- wurtzite cadmium oxide: r2SCAN, at 0 K, by one route spontaneous polarization 59.3 μC/cm2
- ordered Cd$_{0.5}$Zn$_{0.5}$O (Pmc2$_{1}$, orthorhombic): r2SCAN, at 0 K, by one route spontaneous polarization 61.1 μC/cm2